MgInSb (R3m, rhombohedral) by PET-OMAD-S (machine-learned potential) → average volume per atom 27 Å³/atom
GaLaO3 (Imma, orthorhombic) by r2SCAN → θ_D from the mean sound velocity 441.2 K
CrBaPO6 (P312, trigonal) by r2SCAN → orientationally averaged effective hole mass (harmonic average) 1.629 m_0, Hill shear modulus 51.26 GPa, VRH-averaged elastic modulus E 135.4 GPa, elastic modulus C11 266.2 GPa, elastic modulus C12 132.5 GPa, elastic modulus C13 60.93 GPa
Ni8Co2Rh (C2/m, monoclinic), -2.4% isotropic strain within the (010) plane by WC → density of states within about 0.4 eV of the Fermi energy 1.333 states/eV per atom, DOS spin polarization near E_F -50.34 %, maximum spin magnetic moment on a single atom 1.745 μ_B
Y3MnAl3SiGe (P-6), spins ferromagnetic by WC → density of states within about 0.4 eV of the Fermi energy 0.507 states/eV per atom, DOS spin polarization near E_F -47.32 %, maximum spin magnetic moment on a single atom 2.011 μ_B
Sn2Cd3SeTe4 (R3m, rhombohedral) by r2SCAN+rVV10 (remark: doubtful: the cell's symmetry or starting geometry may have kept it from a lower structure) → density of states within about 0.2 eV of the Fermi energy 0.185 states/eV per atom
GaFeCr2N (P4/mmm, tetragonal), -1.2% isotropic strain within the (001) plane by LDA → strain-induced change in total energy 5.750 meV atom⁻¹, ⟨σ_∥⟩ (tension positive) -7.633 GPa
NiCo3 (P-6m2, hexagonal) by PBEsol → average volume per atom 10 Å³/atom
ordered Ga0.875Al0.125Te0.375Se0.625 (P3m1, trigonal), at p = 2 GPa by HSE06+D3 → calculated lowest direct band-gap energy E_dir 1.374 eV
H4MnP3NS6 (R3, rhombohedral) by r2SCAN → heat of formation -0.4 eV/atom
Hg3Cd3S2Te4 (Pm, monoclinic) by r2SCAN → unit-cell parameter a 7.755 Å, length of lattice vector b 4.504 Å, lattice parameter c 11.03 Å, density 6.527 g/cm^3, mean nearest-neighbour (NN) spacing 2.698 Å, lattice parameter β (conventional cell) 90.16 degrees
Al2Zn3Se6 (R3, rhombohedral) by MACE-MPA-0 (machine-learned potential) → average volume per atom 25 Å³/atom
LuSe5 (Cmcm, orthorhombic), +3% isotropic strain within the (010) plane by r2SCAN+D3(BJ) → average volume per atom 28 Å³/atom
BaMg6Li2Au2 (Amm2) by r2SCAN → calculated band-gap energy 0.0 eV
Hf6ZnBi2 (P-62m) by LDA (remark: doubtful: it includes the strain energy of another functional's geometry) → heat of formation -0.2 eV/atom
wolframite-type TaScO4, +1.2% strain applied along the [010] axis by SCAN (remark: doubtful) → orientationally averaged effective hole mass (harmonic average) 3.950 m_0